Calculated properties

Crystal; System; Method; Remark; Ground-state Ge partial charge from intrinsic atomic orbitals [e]
coherent Si0.5Ge0.5/Si(001) heterostructure with Si0.5Ge0.5 strained to the substrate; "Ge atom (bonded to 2 Si at 2.40 to 2.41 Å and 2 Ge at 2.43 to 2.44 Å; 3.9 Å from the defect's centre; 4.9 Å into the Si0.5Ge0.5 from the interface) at a Si vacancy (charge -1; spin moment 1 μB; 2.1 Å into the Si0.5Ge0.5 from the interface) in a stack"; hybrid DFT (HSE06); one small model of the interface; -0.06